r2SCAN+rVV10 predicts that the reaction O-H* + BCl3 → O-BCl2* + HCl (first ligand exchange) on Si(100)-(2×1), with one OH and one H on each dimer, and every OH on the same side of the row (1.18 nm² cell) has a length of the new B-O bond in the product of 1.32 Å.
r2SCAN+rVV10 predicts that the reaction O-H* + O-BCl2* → (O)2BCl* + HCl (later ligand exchange; following O-H* + BCl3 → O-BCl2* + HCl; the grafted B is bonded to one O of the surface) on hydroxylated (0001) surface of α-Al$_{2}$O$_{3}$ with a bridging OH density of 15.3 nm⁻² (1.37 nm² cell) has a length of the new B-O bond in the product of 1.34 Å.
r2SCAN+rVV10 gives the reaction O-H* + BCl3 → O-BCl2* + HCl on a-SiO$_{2}$ (4.1 OH/nm²) (1.45 nm² cell) (remark: one patch of a glass that a learned potential made; the slab has a lower form) a length of the new B-O bond in the product of 1.35 Å.